Crystal	Space group	Theory	Enthalpy of mixing ΔH_mix from the P4/nmm end members BaMgGa and BaMgAl [meV/atom]
tetragonal ordered BaMgAl0.25Ga0.75	#107	r²SCAN	1.17